1. CaPdNiP2 (I-4m2): hybrid DFT (HSE06) bulk modulus B 127 GPa
2. SrLaN4 (C2): PET-OMAD-S (machine-learned potential) bulk modulus B 79 GPa
3. In2Al4AsPSb4 (Cm): PET-MAD-S 1.6 (machine-learned potential) bulk modulus B 54 GPa
4. LaOs2Al2B (P4/mmm): DFT (PBEsol) bulk modulus B 161 GPa